Calculated properties

[mBEEF] cubic TiCo4Ga (F-43m), in the LuCo4Ga lattice (remark: doubtful): net magnetic moment = 0.8 μB per atom
[PET-OMat-S (machine-learned potential)] orthorhombic LaMn2Ge2N (Cmmm), -1% (001) biaxial strain: volume = 16 Å³ per atom
[SevenNet-0 (machine-learned potential)] orthorhombic BaCaSnSb2 (Cmc21), in the BaCaZnSb2 lattice (remark: without LO-TO splitting): highest zone-center phonon frequency = 158 cm⁻¹
[r2SCAN] Na3Ba2CaP2As (Amm2), on the lattice of Na3Ba2CaP2Sb: static dielectric constant = 23
[HSE06] Ta2VSi2Ge (Cmmm) (remark: without LO-TO splitting): highest zone-center phonon frequency = 435 cm⁻¹
[r2SCAN] Sc2PN (R-3m): resistivity times mean free path, ρλ (along c) = 46.56 10⁻¹⁶ Ω m²
[PET-OMat-S (machine-learned potential)] monoclinic ordered Ba0.5SrCa1.5SiCl2 (C2): volume = 31 Å³ per atom
[PBEsol] monoclinic ordered Mg0.5Zn0.5O (C2/m) (remark: without LO-TO splitting): highest zone-center phonon frequency = 533 cm⁻¹